First-principles data

At the r2SCAN+rVV10 level, ReK₂OBr₅ in I4mm, #107 shows an average Bader volume of K of 22.4 Å^3, an average Bader volume of Re of 13.7 Å^3, an average Bader volume of O of 19.6 Å^3 and an average Bader volume of Br of 35.6 Å^3.